First-principles data

compound; symmetry; case; theory; remark; energy of formation [eV]
NbMo3S8; Pmm2; V_{S}⁰ defect (site 3 of 4), 24-atom cell, from the pure elements; PBE+D3(BJ); -; 2.93
ordered Sn0.25Si0.75; Pmma; Sn_{i}⁰ defect, 32-atom cell, Si-rich; GGA-PBE; -; 1.52
Ca3Ag3As2P; P31m; neutral Ag interstitial, 27-atom cell, from the pure elements; SevenNet-l3i5 (machine-learned potential); -; 2.03
Al3GaSb3Bi; Pmm2; Sb_{Ga}⁰ defect, 32-atom cell, from the pure elements; GGA-PBEsol; -; 1.67
Li3Cd; Fm-3m; Cd_{Li}⁰ defect (next to 8 Li), 32-atom cell, Li-rich; GGA-PBEsol; -; 0.34
rock salt tantalum carbide; Fm-3m; V_{Ta}⁰ defect, 32-atom cell, Ta-rich; GGA-PBEsol; doubtful; 4.61
HfZr2S6; P-3m1; H_{i}⁰ defect, 36-atom cell, from the pure elements; GGA-PBE; doubtful: it includes the strain energy of another functional's geometry; 0.83
CdZnAl4O8; F-43m; V_{O}⁰ defect (next to 3 Al and 1 Zn), 28-atom cell, from the pure elements; MACE-MPA-0 (machine-learned potential); -; 6.50